r2SCAN+rVV10 run on Ba2Bi12Te21 (R-3) finished: mass density = 7.18 g/cm3, energy above the convex hull of competing phases = 72 meV per atom, energy of cohesion = 2.91 eV atom⁻¹, D(EF) = 0.46 per eV per atom
r2SCAN run on hexagonal SrCu2Al3 (P6/mmm) finished: ΔHf = -0.32 eV atom⁻¹
r2SCAN run on Fe4Sn2B (I4/mcm) finished: cell volume per atom = 14.3 Å3/atom
r2SCAN run on monoclinic Ba4Y2Au2ThO8 (C2/m) finished: computed band gap Eg = 0.93 eV
HSE06 run on trigonal Zr2TiO6 (P321) finished: computed direct gap Eg^dir = 4.98 eV
r2SCAN run on orthorhombic TmTcN2 (Pnma), (103) slab (remark: on (103), C next to Tc, H to Tc and Tm) finished: dissociative chemisorption energy of CH4 with fragments on neighbouring sites at the r²SCAN level = -0.76 eV
r2SCAN+rVV10 run on hexagonal gallium telluride finished: mass density = 5.38 g/cm3, energy of cohesion = 3.18 eV atom⁻¹; vs experimental value: GaTe (monoclinic, C2/m): density = 5.44 g/cm³
HSE06 run on rhombohedral BaTe (barium telluride) (R-3m) finished: computed band gap Eg = 2.10 eV
r2SCAN run on monoclinic In2(CN2)3 (C2) finished: G-modulus = 25 GPa, Young's modulus E = 67 GPa
r2SCAN run on rhombohedral CoZr2PTe2 (R-3m) finished: magnetization M = 0.00 μ_B/atom
r2SCAN run on monoclinic Hf6Zr8N19 (C2/m), H_i center finished: H binding energy (one added atom) = 1.98 eV, ΔV on adding one H atom = 2.1 Å³, change in total magnetization of the cell upon insertion of one H atom = 0.00 Bohr magnetons
r2SCAN+rVV10 run on monoclinic ZrNb2S7 (P2_1/m) finished: cell volume per atom = 20.7 Å3/atom
r2SCAN run on InPO4 (I41/amd), (100) surface finished: VBM depth below vacuum = 8.08 eV
HSE06 run on tetragonal Cs2MgZrO4 (I-4) finished: computed band gap Eg = 5.23 eV
r2SCAN run on hexagonal Ta4CN3 (P6_3/mmc) finished: B0 = 346 GPa
BEEF-vdW run on monoclinic TaReO6 (P2_1) finished: magnetization M = 0.00 μ_B/atom
r2SCAN+rVV10 run on tetragonal CsPtGa4Ge2 (P4/mmm) finished: mass density = 6.83 g/cm3, energy above the convex hull of competing phases = 35 meV per atom, energy of cohesion = 3.71 eV atom⁻¹, D(EF) = 0.30 per eV per atom
r2SCAN run on hexagonal RuB (ruthenium monoboride) (P-6m2), (11-21) slab finished: electron work function = 4.48 eV
r2SCAN run on triclinic Zr2Fe3Ni (P1), (10-1) slab finished: γ_surf = 2.33 J/m2
HSE06 run on orthorhombic TeO3 (tellurium trioxide) (Cmcm) finished: magnetization M = 0.00 μ_B/atom
the study of a defect (r2SCAN, against HSE06's band edges) run on YAP (yttrium orthoaluminate), Ni_i center finished: E_f(defect) at EF = (EV + EC)/2 for the most favorable chemical potentials = 5.82 eV, Ni_i formation energy (EF at midgap, elemental Ni reference) = 5.82 eV
PBEsol run on V3C2 (Cmcm) finished: magnetization M = 0.00 μ_B/atom
HSE06 run on hexagonal AgHF2 (silver bifluoride) (P-6m2) finished: computed band gap Eg = 3.52 eV
r2SCAN+rVV10 run on triclinic CsTh2I5 (P-1) finished: Wulff-shape surface energy Σγ_hkl A_hkl/ΣA_hkl = 0.22 J/m2, fraction of the Wulff shape covered by the predominant {hkl} family = 61 %, degree of flatness of the equilibrium particle shape = 3.15, elongation of the equilibrium crystal habit = 1.16, Wulff shape sphericity Ψ = 0.71, formation energy ΔEf for a 5 nm crystallite = -1.244 eV atom⁻¹